DFT results

Crystal & Space group & Case & Theory & Remark & Magnetic moment [μB per atom] \\
\hline
Mn3Cr5Fe3Si5 & R3m & -3% (0001) biaxial strain & PBEsol & doubtful & 0.05 \\
U2Co3Si & P6_3/mmc & - & HSE06 & - & 0.37 \\
VHfTaS6 & R3 & on the lattice of VHfTaSe6 & r2SCAN+D3(BJ) & - & 0.22 \\
Au4CoGa & Cmmm & - & PBEsol & - & 0.22 \\
FeSb2O6 & P-31c & - & PBEsol & - & 0.46 \\
Na2Fe2OSe2 & I4/mmm & udud magnetic order & GAM & - & 0.00 \\
Rb2LiCrI6 & P-3m1 & -0.75% biaxial strain in the (0001) plane & AM05 & - & 0.30 \\
HgMn2Zn2STe4 & P1 & - & r²SCAN & - & 1.00 \\
Zr4FeN2 & Cmcm & ferromagnetic & SOGGA & - & 0.02 \\
IrCo3Ni & Imm2 & -2% biaxial strain in the (010) plane & SOGGA & - & 0.00 \\
YbMn2Ge2 & I4/mmm & ε_biax = +1.6% in the (001) plane, all other strains zero & r²SCAN & not the ground state; 4f moments left out & 1.55 \\
MgFeRh4Al2 & P4/mmm & - & HSE06 & - & 0.59 \\